Computed values

- hydrogenated a-SiCN containing 39 atom % H (Si36N22C28H54 supercell), reaction Si-CH3 + H2 → Si-H + CH4 of one molecule with one Si-CH3 bond, one site picked for a low-lying product, d(Si–C) = 1.85 Å, attacked Si bound to 2 N + 2 C, leaving C to 3 H + 1 Si, ∠Si–C–X = 108°, 110°, 114°: PBE0-D3(BJ) on r2SCAN+rVV10 geometries (remark: not checked against measurements; the glass is a bond-switching model) energy of the molecule beside the bond before it reacts (relative to the free gas and the empty glass) -0.08 eV